{"formula": "(0 0 1)-oriented Na2Ti5O10 surface", "sg": "Cmcm, orthorhombic", "xc": "DFT (r2SCAN)", "surface energy γ [J/m^2]": 0.40}
{"formula": "(1 3 0)-oriented Li2CuGaAl2Ge6N12 surface", "sg": "Pc, monoclinic", "xc": "DFT (r2SCAN)", "remark": "may be polar", "surface energy γ [J/m^2]": 1.88}
{"formula": "(1 1 0)-oriented Sr3SbBr3 surface", "sg": "I4132, cubic", "xc": "DFT (r2SCAN)", "surface energy γ [J/m^2]": 0.30}
{"formula": "(0 1 0)-oriented AgZn3Pd(PO4)3 surface", "sg": "C2/c, monoclinic", "xc": "r²SCAN+rVV10", "surface energy γ [J/m^2]": 0.82}
{"formula": "(11-20)-oriented LaSb surface", "sg": "P63/mmc, hexagonal", "xc": "r²SCAN+rVV10", "surface energy γ [J/m^2]": 0.62}
{"formula": "Cs4PdTe2Br2", "sg": "Cmmm", "case": "(110) surface", "xc": "r²SCAN+rVV10", "surface energy γ [J/m^2]": 0.27}
{"formula": "(1 0 0)-oriented LiMgMnIn12Ga2As16 surface", "sg": "Fmm2, orthorhombic", "xc": "r²SCAN+rVV10", "surface energy γ [J/m^2]": 0.72}
{"formula": "NdCu2Si2", "sg": "I4/mmm", "case": "(112) surface", "xc": "DFT (r2SCAN)", "surface energy γ [J/m^2]": 1.49}
{"formula": "(3 1 0)-oriented CaMgCdTe3 surface", "sg": "Cc, monoclinic", "xc": "r²SCAN+rVV10", "surface energy γ [J/m^2]": 0.40}
{"formula": "(0001)-oriented Ti2Au2C surface", "sg": "R-3m, rhombohedral", "xc": "DFT (r2SCAN)", "surface energy γ [J/m^2]": 0.84}
{"formula": "(1 1 1)-oriented ZrCu4Zn surface", "sg": "F-43m, cubic", "xc": "DFT (r2SCAN)", "surface energy γ [J/m^2]": 1.78}
{"formula": "Mn3SnSb", "sg": "C2/m", "case": "(110) surface", "xc": "DFT (r2SCAN)", "surface energy γ [J/m^2]": 0.76}
{"formula": "(2 1 1)-oriented Ag2CdGeS4 surface", "sg": "I-4, tetragonal", "xc": "r²SCAN+rVV10", "surface energy γ [J/m^2]": 0.61}
{"formula": "(0001)-oriented LiYO2 surface", "sg": "R-3m, rhombohedral", "case": "alternative termination", "xc": "DFT (r2SCAN)", "remark": "may be polar", "surface energy γ [J/m^2]": 2.26}
{"formula": "NiAg6Al2", "sg": "I4/mmm", "case": "(001) surface, no spin", "xc": "DFT (r2SCAN)", "surface energy γ [J/m^2]": 0.95}
{"formula": "(2 3 0)-oriented NbO2 surface", "sg": "P21/c, monoclinic", "xc": "DFT (r2SCAN)", "surface energy γ [J/m^2]": 1.18}
{"formula": "(1 3 1)-oriented Zr2Se3 surface", "sg": "C2/m, monoclinic", "xc": "DFT (r2SCAN)", "surface energy γ [J/m^2]": 0.55}
{"formula": "(3 1 0)-oriented ScCuAl2 surface", "sg": "Fm-3m, cubic", "xc": "DFT (r2SCAN)", "surface energy γ [J/m^2]": 0.80}
{"formula": "(10-12)-oriented Co3Be2Al surface", "sg": "P-3m1, trigonal", "case": "ISPIN = 1", "xc": "DFT (r2SCAN)", "surface energy γ [J/m^2]": 2.78}
{"formula": "(0001)-oriented BeReON2H surface", "sg": "R3m, rhombohedral", "xc": "r²SCAN+rVV10", "remark": "may be polar", "surface energy γ [J/m^2]": 2.01}
{"formula": "(1 1 0)-oriented Cd2SnGeN4 surface", "sg": "I-4, tetragonal", "xc": "DFT (r2SCAN)", "surface energy γ [J/m^2]": 1.58}
{"formula": "(0 1 3)-oriented K2CuVSe4 surface", "sg": "Fddd, orthorhombic", "xc": "DFT (r2SCAN)", "surface energy γ [J/m^2]": 0.19}
{"formula": "(0001)-oriented Hf3Be5Tl surface", "sg": "R-3m, rhombohedral", "xc": "r²SCAN+rVV10", "surface energy γ [J/m^2]": 0.82}
{"formula": "(0 0 1)-oriented Ba3Sr9Bi4I4Br8 surface", "sg": "P4/mmm, tetragonal", "xc": "DFT (r2SCAN)", "surface energy γ [J/m^2]": 0.22}
{"formula": "(0 0 1)-oriented Cs2Pt4Ge3Si surface", "sg": "Pnma, orthorhombic", "xc": "RPBE", "surface energy γ [J/m^2]": 0.19}
{"formula": "(0 0 1)-oriented InTh5Te4 surface", "sg": "P2/m, monoclinic", "xc": "r²SCAN+rVV10", "surface energy γ [J/m^2]": 1.02}
{"formula": "(1 1 0)-oriented β-Li3VO4 surface", "xc": "r²SCAN+rVV10", "surface energy γ [J/m^2]": 0.65}
{"formula": "(3 1 0)-oriented Y3AsSe3 surface", "sg": "Pm-3m, cubic", "xc": "r²SCAN+rVV10", "remark": "may be polar", "surface energy γ [J/m^2]": 0.91}
{"formula": "(11-22)-oriented Sm3Sc2Pt3 surface", "sg": "P63/mcm, hexagonal", "xc": "DFT (r2SCAN)", "surface energy γ [J/m^2]": 1.15}
{"formula": "(10-12)-oriented NaCuZnTe2 surface", "sg": "P3m1, trigonal", "xc": "DFT (r2SCAN)", "remark": "may be polar", "surface energy γ [J/m^2]": 0.29}
{"formula": "In8Ge6O20(BO4)(PO4)", "sg": "P1, triclinic", "case": "(-2 1 2)-oriented surface", "xc": "DFT (r2SCAN)", "remark": "may be polar", "surface energy γ [J/m^2]": 1.04}
{"formula": "(1 1 0)-oriented LiAlC surface", "sg": "F-43m, cubic", "xc": "r²SCAN+rVV10", "surface energy γ [J/m^2]": 1.77}